Simulation summary

trigonal Pt3TeS3Se2 (space group P3m1, no. 156), Sb substituting for S (site 1 of 3), sublattice concentration 1/12
functional: HSEsol
electronic density of states near the Fermi level (within about 0.4 eV): 0.138 states/eV per atom

Zr3GaO (space group Cmcm)
functional: r2SCAN+D3(BJ)+SOC
electronic density of states near the Fermi level (within about 0.4 eV): 0.513 states/eV per atom

cubic MgFeRhPt (space group F-43m, no. 216), Zn substituting for Rh, sublattice concentration 1/8
functional: DFT-PBEsol
electronic density of states near the Fermi level (within about 0.4 eV): 0.870 states/eV per atom
spin polarisation of the electronic states near the Fermi level: -67.85 %
net spin magnetic moment per cell: 31.2 Bohr magnetons
maximum spin magnetic moment on a single atom: 3.218 Bohr magnetons

hexagonal WRh3 (space group P63/mmc, no. 194)
functional: DFT-r2SCAN
electronic density of states near the Fermi level (within about 0.4 eV): 0.674 states/eV per atom

tetragonal Ni5ZnP (space group P4/mmm, no. 123), C substituting for P, sublattice concentration 1/4
functional: r2SCAN+SOC
electronic density of states near the Fermi level (within about 0.4 eV): 0.920 states/eV per atom

tetragonal Pd5PbSb (space group P4/mmm, no. 123)
functional: OFR2
electronic density of states near the Fermi level (within about 0.4 eV): 0.413 states/eV per atom

tetragonal La2SnGe2 (space group P4/mbm, no. 127), Pb substituting for Sn, sublattice concentration 1/6
functional: BLYP
electronic density of states near the Fermi level (within about 0.4 eV): 0.468 states/eV per atom

C15 YCo2, Hf substituting for Y, sublattice concentration 1/8
functional: SOGGA11
electronic density of states near the Fermi level (within about 0.4 eV): 1.371 states/eV per atom
spin polarisation of the electronic states near the Fermi level: -47.14 %
net spin magnetic moment per cell: 13.88 Bohr magnetons
maximum spin magnetic moment on a single atom: 1.020 Bohr magnetons

triclinic Ta3NbC (space group P-1, no. 2), neutral vacant Ta site (site 1 of 3), periodic cell with 30 atoms
functional: DFT-r2SCAN
electronic density of states near the Fermi level (within about 0.4 eV): 0.640 states/eV per atom

tetragonal ScFe2Al4 (space group I4/mmm, no. 139), Ge substituting for Al, sublattice concentration 1/16
functional: HSEsol
electronic density of states near the Fermi level (within about 0.4 eV): 0.367 states/eV per atom
spin polarisation of the electronic states near the Fermi level: -17.09 %
net spin magnetic moment per cell: 18.8 Bohr magnetons
maximum spin magnetic moment on a single atom: 2.791 Bohr magnetons

rhombohedral Ti7Cr6 (space group R-3m, no. 166)
functional: DFT (LDA)
electronic density of states near the Fermi level (within about 0.4 eV): 1.223 states/eV per atom

cubic Li2MgIn (space group Fm-3m, no. 225), Na substituting for Li, sublattice concentration 1/16
functional: r2SCAN+SOC
electronic density of states near the Fermi level (within about 0.4 eV): 0.284 states/eV per atom

tetragonal ScFeCo2C (space group P4/mmm, no. 123)
functional: OFR2
electronic density of states near the Fermi level (within about 0.4 eV): 0.565 states/eV per atom
spin polarisation of the electronic states near the Fermi level: -14.12 %
maximum spin magnetic moment on a single atom: 0.718 Bohr magnetons

Ba2CaPt7B2 (space group C2/m), neutral Pt vacancy (12-fold site), 36-atom cell
functional: HSE12s
electronic density of states near the Fermi level (within about 0.4 eV): 0.207 states/eV per atom

cubic MnCo3Se4 (space group P-43m, no. 215)
functional: DFT-r2SCAN
electronic density of states near the Fermi level (within about 0.4 eV): 0.641 states/eV per atom
spin polarisation of the electronic states near the Fermi level: -5.98 %
maximum spin magnetic moment on a single atom: 4.206 Bohr magnetons

tetragonal MnPt3Al2 (space group P4/mmm, no. 123), Ni substituting for Pt (next to 8 Al and 4 Pt), sublattice concentration 1/12
functional: DFT-r2SCAN
electronic density of states near the Fermi level (within about 0.4 eV): 0.319 states/eV per atom
net spin magnetic moment per cell: 0.000 Bohr magnetons
maximum spin magnetic moment on a single atom: 4.207 Bohr magnetons

W4Ni3 (space group P1), Ti substituting for W (site 2 of 4), 1 in 16
functional: DFT-PBEsol
electronic density of states near the Fermi level (within about 0.4 eV): 0.928 states/eV per atom

rhombohedral Ta5NbN3 (space group R3, no. 146)
functional: DFT-HSE06
electronic density of states near the Fermi level (within about 0.4 eV): 0.345 states/eV per atom

ZrW2 (space group P63/mmc)
functional: HISS
electronic density of states near the Fermi level (within about 0.4 eV): 0.346 states/eV per atom

Y3GaN (space group Pm-3m), neutral Ga vacancy, 40-atom cell
functional: HISS
electronic density of states near the Fermi level (within about 0.4 eV): 0.506 states/eV per atom

Hf5Sn3 (space group P63/mcm)
functional: HSE12s
electronic density of states near the Fermi level (within about 0.4 eV): 0.460 states/eV per atom

Hf4SSe6Te (space group P3m1), O substituting for Se (site 6 of 6), 1 in 24
functional: r2SCAN+D3(BJ)-ATM
remark: doubtful
electronic density of states near the Fermi level (within about 0.4 eV): 0.124 states/eV per atom

1T-tantalum disulphide
functional: rev-vdW-DF2
electronic density of states near the Fermi level (within about 0.4 eV): 0.455 states/eV per atom

CoPd5As (space group P4/mmm), neutral Pd vacancy (12-fold site), 28-atom cell
functional: DFT-PBEsol
electronic density of states near the Fermi level (within about 0.4 eV): 0.840 states/eV per atom
spin polarisation of the electronic states near the Fermi level: -1.63 %
net spin magnetic moment per cell: 0.121 Bohr magnetons
maximum spin magnetic moment on a single atom: 2.241 Bohr magnetons

orthorhombic NaPd3Ge2 (space group Imma, no. 74), Cu substituting for Pd (site 2 of 2), sublattice concentration 1/18
functional: DFT-HSE06
electronic density of states near the Fermi level (within about 0.4 eV): 0.173 states/eV per atom

tetragonal TaVSi2P2 (space group P4mm, no. 99)
functional: DFT-PBEsol
electronic density of states near the Fermi level (within about 0.4 eV): 0.249 states/eV per atom

tetragonal Ag2CuSiS4 (space group I-4, no. 82)
functional: DFT-PBEsol
electronic density of states near the Fermi level (within about 0.4 eV): 0.540 states/eV per atom

Ni2GaP (space group P21/c)
functional: DFT-r2SCAN
electronic density of states near the Fermi level (within about 0.4 eV): 0.310 states/eV per atom

trigonal Cr3W4CN6 (space group P3m1, no. 156), vanadium substituting for W (site 3 of 4), 8.33% V substitution
functional: SOGGA
electronic density of states near the Fermi level (within about 0.4 eV): 0.609 states/eV per atom
spin polarisation of the electronic states near the Fermi level: 2.06 %
maximum spin magnetic moment on a single atom: 0.122 Bohr magnetons

monoclinic Nb2Te (space group C2/m, no. 12)
functional: HISS
electronic density of states near the Fermi level (within about 0.4 eV): 0.450 states/eV per atom

trigonal Sc3SnCN (space group P-3m1, no. 164), neutral Sc antisite on the Sn site, periodic cell with 36 atoms
functional: optB88-vdW
remark: doubtful: the average over energy may be far from the value at the Fermi level itself, and can even change the other way
electronic density of states near the Fermi level (within about 0.4 eV): 0.431 states/eV per atom

hexagonal Ti4BiN2S (space group P-6m2, no. 187), Zr substituting for Ti (site 1 of 2), sublattice concentration 1/16
functional: DFT-HSE06
electronic density of states near the Fermi level (within about 0.4 eV): 0.371 states/eV per atom